Calculated properties

In5AlP4Sb2 (Pmm2), neutral P vacancy (site 1 of 3), 24-atom supercell
functional: r²SCAN
mean outward displacement of first-shell atoms from the defect site: -0.269 Å
maximum displacement of a host atom from its unrelaxed position: 0.860 Å

Ca2AgZn2P3 (P63/mmc), neutral P-on-Ag antisite, 48-atom cell
functional: r²SCAN
mean outward displacement of first-shell atoms from the defect site: 0.027 Å
maximum displacement of a host atom from its unrelaxed position: 0.131 Å